Calculated properties

compound, theory, remark, ΔE of reaction with adsorbates at infinite separation [eV]
the reaction AlH(CH3)2Cl* + TiCl3* → Ti(CH3)Cl3* + AlH(CH3)Cl* on Al-terminated Al3Ti(110), RPBE//rev-vdW-DF2, this method puts whole depositions too far uphill, -0.43